| crystal | case | method | remark | Arrhenius activation energy referenced to the adsorbed state at 250 °C [eV] | log10 k_fwd (k_fwd in s⁻¹, adsorbed reactant) at 250 °C | log10 of the rate constant of the reverse reaction in s⁻¹ at 250 °C | log10 of the reaction probability at 250 °C |
|---|---|---|---|---|---|---|---|
| methylated amorphous SiO2 (a model of SiOCH), with 2.8 Si-CH3 and 1.4 OH per nm², carrying the product of O-H* + Ru(dmbd)(CO)3 → O-Ru(CO)3(dmbd·H)* | reaction Ru(CO)3(dmbd·H)* + H2 → RuH(CO)3* + dmbd·H2, in-plane cell area 1.45 nm², pressure of the gas 10 Pa | transition-state theory on rev-vdW-DF2//r2SCAN+rVV10 | not checked against measurements; a higher saddle may lie on the way; one patch of a glass that a learned potential made; the slab may have a lower form | 1.03 | 1.5 | 5.1 | -11.2 |